Computed values

[ωB97X-D3(BJ)] transition state for the gas-phase ligand-exchange reaction WO2(CH3)Cl + Al(CH3)3 → WO2(CH3)2 + Al(CH3)2Cl, singlet pathway: r(Al–Cl) for the bond being formed = 4.00 Å, Mayer bond order of the incipient Al···Cl bond = 0.00